Computed values

According to RPBE, Zn at the Σ5 (210)[001] symmetric tilt grain boundary in fcc Ir (one solute atom per 0.83 nm²) (remark: the same calculation in r2SCAN missed its lab check) has a minimum segregation energy over all sites, relative to a substitutional site in bulk Ir (negative if bound) of -0.35 eV.